r2SCAN+rVV10 gives amorphous Al43Si38Zr10B9 oxide (remark: a learned potential made the glass) a density of 2.998 g/cm³, a Young's modulus of 97.4 GPa, a mean coordination of the cations of 4.35, a mean bond length of 1.761 Å and a formation energy of -3.07 eV/atom. r2SCAN+rVV10 gives amorphous calcium boron silicon oxide (Ca0.38B0.37Si0.25O1.435) (remark: a learned potential made the glass) a density of 2.602 g/cm³, a Young's modulus of 62.6 GPa, a mean coordination of the cations of 4.52, a mean bond length of 1.966 Å and a formation energy of -3.00 eV/atom. r2SCAN+rVV10 gives amorphous lanthanum strontium zirconium titanium oxide (La0.56Sr0.19Zr0.17Ti0.08O1.53) (remark: a learned potential made the glass) a density of 5.644 g/cm³, a Young's modulus of 80.1 GPa, a mean coordination of the cations of 6.32, a mean bond length of 2.389 Å and a formation energy of -3.57 eV/atom. r2SCAN+rVV10 predicts that amorphous Si86Al14 oxynitride with 45% N (remark: a learned potential made the glass) has a density of 2.667 g/cm³, a Young's modulus of 150 GPa, a mean coordination of the cations of 4.02, a mean bond length of 1.707 Å and a formation energy of -2.02 eV/atom. r2SCAN+rVV10 predicts that amorphous zirconium barium titanium oxide (Zr0.51Ba0.28Ti0.21O1.72) (remark: a learned potential made the glass) has a density of 5.065 g/cm³, a Young's modulus of 90.3 GPa, a mean coordination of the cations of 6.43, a mean bond length of 2.313 Å and a formation energy of -3.52 eV/atom. r2SCAN+rVV10 gives a-Te-Sb-Si-S (22 at.% Sb, 8 at.% Si and 7 at.% S, balance Te) (remark: a learned potential made the glass) a density of 5.313 g/cm³, a Young's modulus of 18.7 GPa, a mean coordination of 2.54, a mean bond length of 2.749 Å and a formation energy of -0.0394 eV/atom. r2SCAN predicts that amorphous Ni65B35 (remark: a learned potential made the glass) has a density of 7.849 g/cm³, a mean coordination of 11.5, a mean bond length of 2.304 Å and a formation energy of -0.170 eV/atom. r2SCAN+rVV10 predicts that amorphous silicon germanium aluminum oxide (Si0.56Ge0.24Al0.2O1.9) (remark: a learned potential made the glass) has a density of 2.679 g/cm³, a Young's modulus of 57.9 GPa, a mean coordination of the cations of 4.05, a mean bond length of 1.678 Å and a formation energy of -2.66 eV/atom.